We ran r2SCAN+rVV10 on La-doped antipolar orthorhombic Pbca Hf₀.₂₅Zr₀.₇₅O₂ with 12.5% La on the cation sites and 3.12% charge-compensating O vacancies on the O sites (σ = 0, single SQS configuration, Zr₂₁Hf₇La₄O₆₂) and found that its effective coordination number (ECN) of O is 3.2 and its mean interatomic distance from O to its bonded neighbors is 2.151 Å. We ran r2SCAN on r2SCAN+rVV10 geometries on intact adsorbed SiH2(NMe2)2 on (2×2)-O_fcc/Ir(111) at θ_O = 0.25 (at a coverage of 0.98/nm²) (remark: at best metastable, as a reacted form is lower) and found that its surface work function in the presence of the adsorbate is 4.26 eV. We ran rev-vdW-DF2//r2SCAN+rVV10 on the etch step (*N)SiF3 + H2O(g) → *NH + SiF3(OH)(g) (H2O breaking the last Si-N back bond; once the site has reacted with 2 HF) on β-Si3N4(0001) with 6.0 F and 6.0 NH per nm² (1.50 nm² cell) (remark: not checked against measurements) and found that its adsorption energy ΔE_ads of the unreacted species (more negative = more strongly bound) is -0.44 eV, its ΣE(isolated products) − ΣE(isolated reactants) is -0.47 eV, its energy of the adsorbed products relative to the separated reactants is -0.71 eV and its desorption energy E_des of the volatile product is 0.24 eV. When the reaction Ti(CH3)Cl3* → TiCl3* + CH3* on Si-terminated C54-TiSi2(111) precovered with 3.7 N(CH3)2 per nm² (1.36 nm² cell) is calculated with optB88-vdW//rev-vdW-DF2 (remark: the same calculation in rev-vdW-DF2 missed its lab check on clean surfaces' barriers; the barrier may be far too high, as the path may not begin at the reactant's lowest pose), the activation energy (E_a) relative to the adsorbed reactant state is 0.74 eV. We ran PBEsol on a kink in the step along [-111] on the (211) surface of W (Im3̄m) (kinked (15 7 10) surface without reconstruction, kink separation 8.2 Å, terraces of width 11.7 Å, 9-coordinate tungsten atom counting bonds up to 3.28 Å) and found that its outward displacement from the bulk position normal to the vicinal surface is -0.12 Å, its average relative bond-length change Δd/d_bulk is -1.9 % and its centre of gravity of the occupied d states referenced to the Fermi energy is -2.37 eV. We ran harmonic transition-state theory on r2SCAN+rVV10//rev-vdW-DF2 on the reaction TiCp2(NH)* → TiCp2* + NH* on N/Ti-terminated TiN(100) (remark: the same calculation in rev-vdW-DF2 missed its lab check on barriers) and found that its log10 k_fwd (s⁻¹) at 200 °C is -12.6, its log10 k_fwd (s⁻¹) at 300 °C is -8.0, its log10 k_fwd (s⁻¹) at 400 °C is -4.7 and its log₁₀(k_−1/s⁻¹), reverse step, per site with θ = 1 for each reacting adsorbate, T = 300 °C is 10.2. We ran HSE06 on r2SCAN geometries on a Ga atom (neighbours O at 1.87, 1.93, 1.94 and 1.95 Å; H at 1.78 Å; nearest metal Ga at 3.02 Å; 1.78 Å from the defect) at an O vacancy holding two H (charge 0; as two H on metals; the missing O was bonded to 2 In, 1 Ga and 1 Zn; nearest metals Zn at 1.7 Å, Ga at 2.0 Å, In at 2.8 Å, In at 2.8 Å and In at 3.2 Å) in amorphous In-Ga-Zn-O (In:Ga:Zn = 3:2:1) (remark: such values missed their lab check; a learned potential made the glass; includes a lasting rearrangement of the glass) and found that its C_Q(⁷¹Ga) is 20.5 MHz and its EFG asymmetry parameter η is 0.38. We ran rev-vdW-DF2 on a bilayer of SnSSe (S-Sn-Se from the bottom) in AbC CbA stacking (stacking order: bottom → top, anions: uppercase) (remark: not checked against measurements; sensitive to the choice of valence shells) and found that its ΔE vs. AbC AcB stacking is 87.62 meV per unit cell and its d_int (distance between the layers' facing atomic planes) is 3.751 Å. When the Y–F complex (YZr–FO) in zircon-type ZrSiO₄ (charge +1, spin 1/2, about C1 symmetry, nucleus: O with 1 Si at 1.66 Å and 2 Zr at 2.23 to 2.28 Å, 2.44 Å from the atom with the most spin) is calculated with PBEsol on HSE06 geometries, the ¹⁷O isotropic hyperfine coupling constant is -20.0 MHz, the axial component of the ¹⁷O hyperfine tensor, (A∥ − A_iso)/2 is -35.2 MHz and the atomic spin population (Voronoi partitioning) is 0.226 electrons. When a Ga atom (bonded to 4 O; 3.71 Å from the defect) at interstitial H (charge +1; as a hydroxyl; nearest metals Ga at 2.4 Å, Zn at 2.7 Å, Ga at 2.8 Å, Zn at 2.8 Å and Ga at 3.4 Å) in amorphous Ga-Zn oxide (Ga:Zn = 1:1) is calculated with HSE06 on r2SCAN geometries (remark: such values missed their lab check; a learned potential made the glass), the C_Q(⁷¹Ga) is -18.2 MHz. We ran LAK on r2SCAN geometries on a Ga atom (bonded to 4 O at 1.80 to 1.99 Å) in amorphous Ga-Zn oxide (Ga:Zn = 2:1) (defect-free, quenched sample 8) (remark: such values missed their lab check; a learned potential made the glass) and found that its C_Q(⁷¹Ga) is 24.4 MHz. We ran r2SCAN on the vacancy–C complex (VO–CO) in ferroelectric orthorhombic HfO₂ (charge +2, at a 3-fold site of O, C1 symmetry, atom: the defect's C, with 1 O and 4 Hf as neighbours) and found that its Einstein wavenumber ν̃_E in the stiffest direction with the remaining atoms held fixed is 789 cm-1, its second-highest vibrational wavenumber from the single-atom partial Hessian (all other atoms frozen) is 595 cm-1 and its ν̃_E (softest axis, all other atoms fixed) is 354 cm-1. We ran r2SCAN on Ca substituting for Mg (CaMg) in rutile MgF₂ (P4₂/mnm) (remark: this charge state isn't settled) and found that its shortest Ca–F bond length, q = +1 is 2.11 Å and its Ca displacement from the ideal lattice site, charge state +1 is 0.32 Å. When the band of the rock of CH3 bonded to C (the highest in wavenumber of 3 such; 4 modes per cell) at the reacting site after the step O-H* + Mo(NtBu)2(NMe2)2 → O-Mo(NtBu)2(NMe2)* + HNMe2 on (101)-oriented alpha-cristobalite SiO₂ with 4.9 Q3 Si-OH surface sites per nm² (slab model with a cell area of 1.6 nm²) is calculated with r2SCAN+rVV10 (remark: the product may have lower forms), the contribution of the assigned motion to the band is 74 %. When a threefold-coordinated Ge defect (bonded to three Ge) to which H is added, near the interface of GeO₂ on (001)-oriented Ge (at a depth of 1.5 Å in the Ge from interface 2) is calculated with r2SCAN (remark: one site in one model; a lower structure may be missing; not checked against measurements), the E_bind of H (isolated-atom reference, positive = stable against loss of the atom), same charge 0 with and without the atom is 3.10 eV, the H binding energy with respect to the isolated atom, Fermi energy at the valence-band edge of Ge (positive if binding is favourable) is 2.93 eV, the binding energy E_b with respect to a free H atom (E_F at Ge mid-gap, E_b > 0 if bound) is 2.80 eV and the hydrogen binding energy referenced to the free atom for a Fermi level at the germanium conduction band edge (positive when bound) is 2.67 eV. We ran r2SCAN with semicore states on a Zn atom (bonded to 4 O at 1.89 to 2.11 Å) in amorphous GaZnO_x (Ga/Zn = 1/2) (defect-free, melt-quenched sample 5) (remark: such values missed their lab check; a learned potential made the glass) and found that its electric quadrupole interaction constant C_Q(⁶⁷Zn) is -24.8 MHz.